Calculated properties

* Nb on Mo's site beside O on S's site in free-standing monolayer 2H-MoS2: r2SCAN+rVV10 (remark: a lower bound, as the guest's own compounds aren't counted; not checked against measurements) formation energy when neutral (Mo-rich, with Nb from bcc Nb and O from O2 gas) -3.43 eV, formation energy when neutral (S-rich, with Nb from bcc Nb and O from O2 gas) -4.82 eV
* isolated antimony adatom on an unsupported 2H-WSe2 monolayer: hybrid DFT (HSE06) (remark: not checked against measurements) formation energy when neutral (from solid Sb) 2.46 eV
* phosphorus atom replacing sulfur in a free-standing 1T-SnS2 monolayer: rev-vdW-DF2 (remark: not checked against measurements) formation energy when neutral (from black P and α-S) 2.24 eV
* Nb on W's site beside N on S's site in free-standing monolayer 2H-WS2: hybrid DFT (HSE06) (remark: a lower bound, as the guest's own compounds aren't counted; not checked against measurements) formation energy when neutral (W-rich, with Nb from bcc Nb and N from N2 gas) -0.22 eV, formation energy when neutral (S-rich, with Nb from bcc Nb and N from N2 gas) -1.59 eV
* rhenium atom replacing molybdenum in a free-standing 2H-MoSe2 monolayer: rev-vdW-DF2 (remark: a lower bound, as the guest's own compounds aren't counted; not checked against measurements) formation energy when neutral (Mo-rich, with Re from hcp Re) 1.85 eV, formation energy when neutral (Se-rich, with Re from hcp Re) 0.00 eV
* substitutional Si on the Ga site in freestanding GaSe monolayer: hybrid DFT (HSE06) (remark: not checked against measurements) formation energy when neutral (from diamond-structure Si and solid Ga) 2.21 eV
* Se on S's site in free-standing monolayer 1T-HfS2: r2SCAN+rVV10 (remark: a lower bound, as the guest's own compounds aren't counted; not checked against measurements) formation energy when neutral (Hf-rich, with Se from solid Se) -2.19 eV, formation energy when neutral (S-rich, with Se from solid Se) 0.41 eV
* B-site Ge substitutional in a freestanding hexagonal BN sheet: r2SCAN+rVV10 (remark: depends on the cell's size; not checked against measurements) formation energy when neutral (from diamond-structure Ge and α-B) 4.77 eV
* substitutional N on the W site in freestanding WSi2N4 monolayer: hybrid DFT (HSE06) (remark: not checked against measurements) formation energy when neutral (from N2 gas and bcc W) 10.61 eV
* substitutional P on the In site in freestanding InSe monolayer: rev-vdW-DF2 (remark: not checked against measurements) formation energy when neutral (from black P and solid In) 2.12 eV
* Pt_Pd in free-standing monolayer penta-PdSe2: r2SCAN+rVV10 (remark: not checked against measurements) formation energy when neutral (from fcc Pt and fcc Pd) -0.03 eV
* H interstitial within a freestanding 1T-PtSe2 monolayer: rev-vdW-DF2 (remark: not checked against measurements) formation energy when neutral (from H2 gas) 0.93 eV
* an adatom of F on free-standing monolayer 1T-ZrS2: hybrid DFT (HSE06) (remark: depends on the cell's size; not checked against measurements) formation energy when neutral (from F2 gas) -1.24 eV
* 1T-HfSe2 (monolayer, free-standing), defect: Au adatom: r2SCAN+rVV10 (remark: not checked against measurements) formation energy when neutral (from fcc Au) 2.24 eV
* carbon atom replacing tellurium in a free-standing 2H-WTe2 monolayer: rev-vdW-DF2 (remark: not checked against measurements) formation energy when neutral (from graphite and solid Te) 2.00 eV
* Ti atom at an interstitial site inside a suspended 2H-MoTe2 monolayer: rev-vdW-DF2 (remark: not checked against measurements) formation energy when neutral (from hcp Ti) 0.59 eV
* S adatom at the Se surface of suspended single-layer Janus 2H-MoSSe: rev-vdW-DF2 (remark: not checked against measurements) formation energy when neutral (from α-S) 1.31 eV
* Cl_Se point defect in unsupported puckered 2D SnSe: rev-vdW-DF2 (remark: depends on the cell's size; not checked against measurements) formation energy when neutral (from Cl2 gas and solid Se) -0.13 eV